elementary step *Si(CH$_{3}$)$_{2}$(OC(CH$_{3}$)(CHC(CH$_{3}$)(O))) → *Si(CH$_{3}$)(OC(CH$_{3}$)(CHC(CH$_{3}$)(O))) + *CH$_{3}$ over Ru(0001)
functional: rev-vdW-DF2
stretched Si-C bond length in the TS geometry (bond breaking): 2.30 angstrom
magnitude of the TS imaginary frequency with the slab atoms held fixed: 162 cm^-1
q$_{Bader}$(ads) at the TS: -0.43 e
ZPVE correction to the forward barrier height: -0.03 eV

cubic Cu [Fm$\bar{3}$m, No. 225], brittle cleavage on a (111) plane containing an interstitial helium layer, helium sheet concentration 4.52/nm², equivalent to 1 in every 4 primitive planar cells, neutral supercell, split at an interlayer distance of 2.06 Å and then relaxed, He on the exposed face
functional: r2SCAN meta-GGA
remark: the height means little
He height above the topmost host atom: 3.72 angstrom

gaseous AlMe(NHtBu), name: (tert-butylamido)(methyl)aluminium
functional: ωB97M-V without VV10//ωB97X-D3(BJ)
magnitude of the dipole moment: 0.76 D

an isolated pair of neutral Ca and Sb atoms, lowest electronic state found, relative to the separate atoms
functional: scalar-relativistic MP2
remark: not checked against measurements
interaction energy ΔE$_{int}$ at 0.6 Å: 1030.7 eV
interaction energy ΔE$_{int}$ at 0.7 Å: 607.9 eV
interaction energy ΔE$_{int}$ at 0.8 Å: 380.8 eV
interaction energy ΔE$_{int}$ at 0.9 Å: 251.3 eV
interaction energy ΔE$_{int}$ at 1 Å: 171.3 eV
interaction energy ΔE$_{int}$ at 1.1 Å: 118.0 eV

gaseous MoO2(NMe2), name: (dimethylamido)dioxomolybdenum
functional: ωB97M-V//ωB97X-D3(BJ)
molybdenum 4d content of the orbital vacated by vertical electron removal: 58 %
molybdenum 5s content of the orbital vacated by vertical electron removal: 19 %
oxygen 2p content of the orbital vacated by vertical electron removal: 16 %
proportion of the orbital vacated on vertical ionisation lying outside the occupied shells of the free atoms: 5 %
RMS radius of the orbital vacated by vertical ionization: 1.4 angstrom

gaseous Mo(CO)6⁺, doublet, cation of: hexacarbonylmolybdenum
functional: ωB97X-D3(BJ)
Mo(center)–C(ligand) distance: 2.117 angstrom
θ$_{min}$(C–Mo–C): 86 deg
largest carbon–molybdenum–carbon bond angle: 180 deg

amorphous indium-gallium oxide (1:2 In:Ga), O atom (bonded to 2 In and 1 Ga at 1.85 to 2.09 Å), defect-free quenched configuration #2
functional: r2SCAN meta-GGA
remark: such values missed their lab check; a learned potential made the glass
¹⁷O C_Q: 6.37 MHz
EFG asymmetry parameter η: 0.06

amorphous indium-gallium oxide (1:1 In:Ga), O atom (bonded to 2 In and 1 Ga; 3.95 Å from the defect) at an O vacancy holding one H (charge +1; as H on metal; the missing O was bonded to 4 In; nearest metals In at 2.2 Å, In at 2.3 Å, In at 2.4 Å, In at 2.5 Å and In at 3.7 Å)
functional: HSE06 on r²SCAN geometries
remark: such values missed their lab check; a learned potential made the glass
¹⁷O C_Q: 5.78 MHz

gas-phase electron-impact dissociative ionization SiF(NH$_{2}$) + e⁻ → NH$_{2}$⁺ + SiF + 2e⁻
functional: B2GP-PLYP-D3(BJ)//ωB97X-D3(BJ)
remark: not checked against measurements
0 K thermochemical limit for the reaction: 15.66 eV

ZrO$_{2}$ with the monoclinic P21/c structure, Zn acceptors on 9.38% of the cation sublattice, O-site vacancies (4.69%) providing charge compensation, zero pressure, one Zr$_{29}$Zn$_{3}$O$_{61}$ SQS
functional: HSE06 on r²SCAN+rVV10 geometries
remark: not checked against measurements
computed energy gap (counting any defect levels): 5.05 eV

the gas-phase reaction Si2Cl6 → SiCl4 + SiCl2
functional: r²SCAN-D4//PBE0-D3(BJ)
remark: not checked against measurements
ΔH$_{rxn}$ at 298 K: 156.2 kJ/mol

beta-Si$_{3}$N$_{4}$ [P6$_{3}$/m, No. 176], magnesium interstitial (Mg$_{\mathrm{i}}$), q = +2
functional: HSE06 (partly with r²SCAN force constants) + T-matrix
remark: not checked against measurements; the defect's scattering is probably a little low; a weak resonance can come from the cell's size; this method makes the pure crystal's conductivity far too high; rough, as an atom is too loosely held to be harmonic
resonance frequency for phonon scattering: 3.0 THz

the reactant complex of the gas-phase oxidative addition Mo(CH2CHCH2)Cp(CO) + NH3 → MoH(CH2CHCH2)(NH2)Cp(CO), singlet
functional: PW6B95-D3(BJ)//ωB97X-D3(BJ)
remark: not checked against measurements
enthalpy change from the free reactants at 298 K: -112.4 kJ/mol

H/Pd(111) with 7.6 H atoms nm⁻² adsorbed on the originally clean surface, removal of one surface atom as Pd(g), cell area 0.79 nm²
functional: rev-vdW-DF2//r²SCAN+rVV10
remark: not checked against measurements; an upper bound; its electronic state is in doubt; r2SCAN+rVV10's magnetism here may be an artefact
ΔE$_{removal}$ at the most favorable site found, with any ligands drawn from the surface: 4.99 eV

underdense amorphous InGaZnO$_{4}$ of density 5.24 g/cm³, O atom (of a hydroxyl; neighbours Ga at 2.00 Å (which has 5 O), In at 2.16 Å (5 O); H at 0.974 Å; 0.97 Å from the defect) at interstitial H (charge -1; as a hydroxyl; nearest metals Ga at 2.5 Å, Ga at 2.7 Å, In at 2.7 Å, Ga at 3.3 Å and Zn at 3.3 Å)
functional: HSE06 ΔSCF on r²SCAN geometries
remark: a learned potential made the glass; metals trap two of the electrons, and in HSE06 such forms are almost never as stable as charge +1; includes a lasting rearrangement of the glass; without the cell's charged background, about 0.2 eV higher per unit of positive charge
E$_{B}$(O 1s) − ⟨E$_{B}$(O 1s, defect-free film)⟩: 0.48 eV

CH3CH2CH2 adsorbed on Si-terminated tetragonal WSi2(112)
functional: optB88-vdW//rev-vdW-DF2
remark: the same calculation in rev-vdW-DF2 missed its lab check
formation energy ΔE$_{f}$ with respect to gaseous CH$_{4}$ and H$_{2}$: 0.67 eV